Calculated properties

1. elemental silicon, Al at an interstitial site (Al<sub>i</sub>), charge +2, spin 1/2, about Td symmetry, nucleus: Si with 4 Si at 2.35 to 2.36 Å, 4.85 Å from the atom with the most spin, mean of 4 alike: PBEsol on HSE06 geometries (remark: another electronic state than HSE06's; not a gapped ground state in this method; the isotropic part lacks core polarization) A<sub>iso</sub>(²⁹Si) -0.12 MHz, ²⁹Si dipolar hyperfine coupling T (A∥ = a<sub>iso</sub> + 2T) 0.10 MHz